Simulation summary

Crystal	Symmetry	System	Theory	Remark	Surface energy [J/m2]
Al₄BSb₅(100)	No. 44	film 4.2 angstroms in thickness	PET-MAD-S 1.6+D3(BJ) (machine-learned potential)	-	0.68
tetragonal NiZn(110)	-	film 5.7 angstroms in thickness	GGA-PBE	doubtful: it includes the strain energy of another functional's geometry	1.54
rutile SnO₂(100)	No. 136	film 9.5 angstroms in thickness	r2SCAN meta-GGA	doubtful: it includes the strain energy of another functional's geometry	1.52
InAl₃AsBi₃(010)	No. 8	film 4.4 angstroms in thickness	PET-OMAD-S (machine-learned potential)	-	0.39
L11 NiCu(101̄0)	-	film 4.3 angstroms in thickness	MEAM (force field)	-	1.58
In₄AlP₃Sb₂(010)	No. 8	film 8.5 angstroms in thickness	GGA-PBEsol	-	0.54
PtPdGeSi(100)	No. 31	film 5.3 angstroms in thickness	GGA-PBE	doubtful: it includes the strain energy of another functional's geometry	1.37
Ca2CuO3	Immm	(010) surface, 3.8 Å film	MACE-MPA-0 (machine-learned potential)	-	0.98